w-AlN, B-Ga pair (B_Al–Ga_Al), charge +1, spin 1/2, about C1 symmetry, nucleus: Al with 4 N at 1.86 to 1.88 Å, 1.88 Å from the atom with the most spin, the lower in isotropic coupling's size of 2 such by DFT-HSE06 (remark: the sign means little, as η is near 1) -> quadrupole coupling eQVzz/h of ²⁷Al 3.40 MHz, field-gradient asymmetry η 0.98